protolytic elimination of H2 from SiH2Cl2 + (CH3)2NNH2 to form SiHCl2NHN(CH3)2 in the gas phase
functional: r²SCAN-D4//ωB97X-D3(BJ)
molar reaction enthalpy ΔrH at T = 298 K: -71.4 kJ/mol